DFT results

We ran hybrid DFT (HSE06) on Ba2LaSbO6 in Fm-3m and found that its heat of formation is -2.7 eV/atom.

When Ga2Al3N3P2 in R3m is calculated with WC (remark: doubtful: it includes the strain energy of another functional's geometry), the heat of formation is -0.7 eV/atom.

We ran hybrid DFT (HSE06) on CsSrH2F in P4/mmm (remark: doubtful: it includes the strain energy of another functional's geometry) and found that its heat of formation is -1.5 eV/atom.

When Pb2Cd3SSe4 in Imm2 is calculated with DFT (PBEsol), the heat of formation is -0.5 eV/atom.